Sr5Mg, (10-10) film, about 12 Å thick ({11-20} on the underlying hexagonal axes), with Ba for the outermost Sr / PBEsol / mean nearest-neighbour (NN) spacing: 3.833 angstrom / thickness d from the bottommost to the topmost atom: 10.87 angstrom / shortest interatomic distance between a substituted site and the remainder of the film: 3.753 angstrom
Al3Cu2Co2 [I4mm] / MGGAC / density of states within about 0.4 eV of the Fermi energy: 0.423 states/eV per atom / DOS spin polarization near E_F: -26.13 % / max. atomic spin moment m_s: 1.213 μB
ThCo2P2 [P4/nmm], (100) surface, 6.0 Å film / r²SCAN (remark: doubtful) / E_vac − E_F: 3.8 eV
Ir3Zn [I4/mmm] / r2SCAN+D3(BJ) / density of states within about 0.2 eV of the Fermi energy: 0.512 states/eV per atom / average electron speed at the Fermi level: 4.989 10⁵ m/s
SnCd2GeP4 [I-4] / r²SCAN / E_f: -0.2 eV/atom
Al2Mo3W3 (10-10) [R32], d_slab = 4.0 Å / HSE06 / E_vac − E_F: 4.3 eV
Mo2WTa (010) [Immm], d_slab = 6.7 Å / HSE06 / density of states within about 0.2 eV of the Fermi energy: 0.774 states/eV per atom
Cd3Hg3SeTe5 [Pmm2], neutral Hg vacancy (site 3 of 3), 24-atom cell, from the pure elements / SevenNet-l3i5 (machine-learned potential) / formation energy E_f: 1.0 eV
MoPd5 [P-62m] / PET-OMAD-S (machine-learned potential) / elastic tensor component C44: 56.91 GPa / Poisson's ratio ν_H in the Hill approximation: 0.354 / polycrystalline P-wave velocity: 5.166 km/s / speed of sound (shear waves, polycrystal): 2.453 km/s / θ_D from the mean sound velocity: 336.8 K
CaGe2P2 [R-3m], two-dimensional structure, 1 layer thick / r²SCAN / E_vac − E_VBM: 4.9 eV
Pt5PdGe2Si [Amm2], (010) surface, 5.7 Å film / PBEsol / density of states within about 0.2 eV of the Fermi energy: 0.535 states/eV per atom
Cr2NbSe5S [Cm] / r2SCAN+rVV10 / density of states within about 0.4 eV of the Fermi energy: 0.356 states/eV per atom / DOS spin polarization near E_F: 43.65 % / max. atomic spin moment m_s: 2.950 μB / alloy formation enthalpy from the C2/m parent compounds NbCr2Se6 and NbCr2S6: -4.217 meV/atom
L12 Pt3Zr (111), d_slab = 4.6 Å / r²SCAN / density of states within about 0.2 eV of the Fermi energy: 0.907 states/eV per atom
ZnTi4N3 [P6_3/mmc] / PET-OMat-S (machine-learned potential) / elastic tensor component C44: 87.31 GPa / Poisson's ratio ν_H in the Hill approximation: 0.256
AlInCu2Te4 (100) [I-42m], d_slab = 15.2 Å / HSE06 / γ_surf: 0.5 J/m^2
BiNiLa [F-43m] / BLYP / lowest zone-centre optic mode frequency (negative when imaginary): 89.15 cm-1
SnSc2GeSb2Te8 [Pm] / r2SCAN+rVV10 / calculated density: 5.966 g/cc / mean nearest-neighbour (NN) spacing: 2.933 angstrom / lattice parameter along the a axis: 7.361 angstrom / b-axis lattice constant: 4.243 angstrom / cell parameter along the c axis: 13.99 angstrom / conventional-cell β: 100.0 °
Pt4Sr2Si3 (100) [I-4m2], d_slab = 6.2 Å / PET-OMAD-S (machine-learned potential) / γ_surf: 1.2 J/m^2
KAsF6 [R-3m], (11-20) surface, 15.0 Å film / HSE06 / mean nearest-neighbour (NN) spacing: 1.879 angstrom / slab thickness between the outermost nuclei: 13.85 angstrom / shortest interatomic distance: 1.720 angstrom
SnHgS (11-20) [P3m1], d_slab = 9.9 Å / r²SCAN (remark: doubtful: the reference from which the result counts may be unsound) / γ_surf: 0.1 J/m^2
NbTi2 [I4/mmm] / HSE06 / theoretical E_gap: 0.0 eV; vs measured: NbTi2 (phase not stated): band gap 0 eV (a metal, no gap)
RuMgO3 [P6_322] / HSEsol / average volume per atom: 11 Å³ per atom
Mn3BaAs3 [P6_3/m] / PBEsol / average volume per atom: 19 Å³ per atom
BiI (bismuth monoiodide) [P-1], neutral bismuth vacancy (site 4 of 4), supercell of 32 atoms, under bismuth-rich conditions / LDA (remark: doubtful: it includes the strain energy of another functional's geometry) / formation energy E_f: 1.4 eV
RbAgC2 [P4/mmm], (110) surface, 18.9 Å film / HSE06 / mean nearest-neighbour (NN) spacing: 1.940 angstrom / slab thickness between the outermost nuclei: 16.10 angstrom / shortest interatomic distance: 1.237 angstrom
CaAg2Ga2 [P4/nmm], (100) surface, 8.6 Å film / WC / E_vac − E_F: 3.6 eV
InSc3S [R-3m], bismuth atom occupying an indium lattice site, 1 in every 7 substituted / PBEsol / substitutional energy: 0.3 eV
Pt2Ta (110) [Immm], d_slab = 11.4 Å / r²SCAN / E_vac − E_F: 4.9 eV
Sr4OCl6 (strontium oxychloride) [P6_3mc], neutral chlorine vacancy (4-fold site), calculated in a cell of 44 atoms / HSE06 / theoretical widest DOS gap near the Fermi level E_F: 4.071 eV / theoretical energy separation between the highest filled and lowest empty states: 1.142 eV / total magnetization of the cell: 1 μB / max. atomic spin moment m_s: 0.023 μB
Hg5CdS3Se3 [Cm] / r²SCAN / Hg–neighbour distance averaged over the 4 closest atoms: 2.625 angstrom / Cd–neighbour distance averaged over the 4 closest atoms: 2.616 angstrom
1T-hafnium ditelluride, zirconium atom occupying a hafnium lattice site, 1 in every 9 substituted / HSE06+D3(BJ) / substitutional energy: -0.2 eV
YbRh6P4 [P3], S substituting for P (9-fold site), 1 in 12 / BEEF-vdW (remark: doubtful: it includes the strain energy of another functional's geometry) / substitutional energy: 1.8 eV